Calculated properties

Calculations on PtPd2In in P4/mmm with r2SCAN yield a density of states within about 0.4 eV of the Fermi energy of 0.725 states/eV per atom.
Calculations on the point defect $\mathrm{P_{Bi}}$ in Y$_{3}$Bi$_{2}$S in P$\bar{3}$m1 (1 of 8 replaced) with AM05 yield a density of states within about 0.4 eV of the Fermi energy of 0.329 states/eV per atom.
Calculations on ordered TaAs$_{1.5}$P$_{0.5}$ in C2/m with SCAN+rVV10 yield a density of states within about 0.4 eV of the Fermi energy of 0.121 states/eV per atom.
With WC, we obtain for the point defect $\mathrm{Ga_{As}}$ (5-fold site) in LaRhCoAs$_{2}$ in P4/nmm (Ga doping level: 25%) a density of states within about 0.4 eV of the Fermi energy of 0.569 states/eV per atom.
With BEEF-vdW, we obtain for a neutral La vacancy in LaAu6 in C2/c (28-atom cell) a density of states within about 0.4 eV of the Fermi energy of 0.364 states/eV per atom.
With PBEsol, we obtain for Ti$_{5}$Ni$_{7}$ in P$\bar{3}$m1 a density of states within about 0.4 eV of the Fermi energy of 1.248 states/eV per atom.
With TM, we obtain for HfW$_{3}$Mo$_{4}$N$_{8}$ in Pm a density of states within about 0.4 eV of the Fermi energy of 0.371 states/eV per atom.
With LDA, we obtain for Ba$_{2}$ZrRuO$_{6}$ in I4/mmm a density of states within about 0.4 eV of the Fermi energy of 0.343 states/eV per atom, a spin polarization near E$_{F}$ of -38.27 % and a highest spin moment of any atom of 1.289 μ_B.
Calculations on NbGeC$_{2}$ in P3m1 with r2SCAN yield a density of states within about 0.4 eV of the Fermi energy of 0.305 states/eV per atom.
With HSE06, we obtain for a neutral Rh vacancy in Rh4Zn2SnSi in P4/mmm (32-atom cell) a density of states within about 0.4 eV of the Fermi energy of 0.234 states/eV per atom.
With PBEsol, we obtain for Sr$_{3}$Ni$_{3}$Ga$_{4}$ in R3m (remark: doubtful: the average over energy may be far from the value at the Fermi level itself, and can even change the other way) a density of states within about 0.4 eV of the Fermi energy of 0.516 states/eV per atom.
With r2SCAN+SOC, we obtain for the point defect $\mathrm{Ca_{i}}^{0}$ in Ca$_{8}$BiSb$_{5}$ in I$\bar{4}$ (28-site supercell) a density of states within about 0.4 eV of the Fermi energy of 0.371 states/eV per atom.
Calculations on the point defect $\mathrm{V_{Si}}^{0}$ in CoPdSi in P4/nmm (24-site supercell) with PBEsol yield a density of states within about 0.4 eV of the Fermi energy of 0.854 states/eV per atom, a spin polarization near E$_{F}$ of -31.90 %, a total magnetization of the cell of 5.271 μ_B and a highest spin moment of any atom of 1.205 μ_B.
With r2SCAN, we obtain for Ti$_{2}$Ta$_{3}$Si$_{4}$ in P2$_{1}$/c a density of states within about 0.4 eV of the Fermi energy of 0.402 states/eV per atom.
With r2SCAN, we obtain for Hf$_{10}$MoGe$_{5}$ in Amm2 (pair in the far arrangement) a density of states within about 0.4 eV of the Fermi energy of 0.625 states/eV per atom.
With r2SCAN, we obtain for VCo$_{7}$ in Fm$\bar{3}$m (remark: doubtful) a density of states within about 0.4 eV of the Fermi energy of 0.823 states/eV per atom, a spin polarization near E$_{F}$ of -66.06 % and a highest spin moment of any atom of 2.041 μ_B.
Calculations on V$_{7}$Ru in Im$\bar{3}$m with HSE06 yield a density of states within about 0.4 eV of the Fermi energy of 1.062 states/eV per atom.
With r2SCAN+D3(BJ), we obtain for the point defect $\mathrm{Li_{i}}^{0}$ in ordered VW$_{0.5}$Mo$_{0.5}$S$_{4}$ in P$\bar{6}$m2 (36-site supercell) a density of states within about 0.4 eV of the Fermi energy of 0.214 states/eV per atom, a spin polarization near E$_{F}$ of -56.59 %, a total magnetization of the cell of 4.715 μ_B and a highest spin moment of any atom of 0.877 μ_B.
Calculations on the point defect $\mathrm{V_{Si}}^{0}$ (site 2 of 3) in PtCo$_{7}$Si$_{3}$Ge in Pm (24-site supercell) with PBEsol yield a density of states within about 0.4 eV of the Fermi energy of 1.085 states/eV per atom, a spin polarization near E$_{F}$ of -25.13 %, a total magnetization of the cell of 7.878 μ_B and a highest spin moment of any atom of 0.835 μ_B.
Calculations on the point defect $\mathrm{Ge_{Sn}}$ in Mo$_{3}$SnS$_{6}$Se$_{2}$ in P3m1 (1 of 4 replaced) with rVV10 (remark: doubtful: the average over energy may be far from the value at the Fermi level itself, and can even change the other way) yield a density of states within about 0.4 eV of the Fermi energy of 0.115 states/eV per atom.
Calculations on the point defect $\mathrm{Al_{Sn}}$ (site 2 of 3) in La$_{2}$Ni$_{3}$IrSn$_{4}$ in C222 (1 of 12 replaced) with PBEsol yield a density of states within about 0.4 eV of the Fermi energy of 0.657 states/eV per atom.
With PBEsol, we obtain for the point defect $\mathrm{C_{i}}^{0}$ in Pd$_{4}$Bi$_{3}$ in I4/mmm (35-site supercell) a density of states within about 0.4 eV of the Fermi energy of 0.404 states/eV per atom.
Calculations on the point defect $\mathrm{Fe_{Al}}$ in tetragonal Pt$_{3}$Al in P4/mbm (1 of 8 replaced) with r2SCAN yield a density of states within about 0.4 eV of the Fermi energy of 0.532 states/eV per atom, a spin polarization near E$_{F}$ of -1.95 %, a total magnetization of the cell of 4.982 μ_B and a highest spin moment of any atom of 3.648 μ_B.
Calculations on MoPt$_{2}$Si$_{3}$ in Pmc2$_{1}$ with HSE06 yield a density of states within about 0.4 eV of the Fermi energy of 0.154 states/eV per atom.